Calculated properties

conversion of surface-bound cyclo[C(CHC)CHCHCHCHCH] to cyclo[C(CC)CHCHCHCHCH] by O adatoms, with OH* as co-product, on Mo(111) by harmonic transition-state theory on RPBE//rev-vdW-DF2 -> log10 of the forward rate coefficient in s⁻¹ per surface site at 200 °C, for unit coverages of the reactants -0.7, log10 of the forward rate coefficient in s⁻¹ per surface site at 300 °C, for unit coverages of the reactants 1.8, log10 of the forward rate coefficient in s⁻¹ per surface site at 400 °C, for unit coverages of the reactants 3.6, log10 k_b (s⁻¹ per site, unit coverages) at 300 °C 4.2
reaction Ru(C6H6)(chd)* → Ru(cyclo[CH2CHCHCHCHCH])(C6H6)* + H* on Ru(0001) precovered with 7.5 NH per nm², 1.59 nm² cell, chd: 1,3-cyclohexadiene by harmonic transition-state theory on RPBE//rev-vdW-DF2 (remark: may be too fast, as any rise to the separated fragments isn't counted; the reactant is unbound in this method, so this means little) -> log10 of the forward rate constant in s⁻¹ at 200 °C -1.5, log10 of the forward rate constant in s⁻¹ at 300 °C 1.0, log10 of the forward rate constant in s⁻¹ at 400 °C 2.7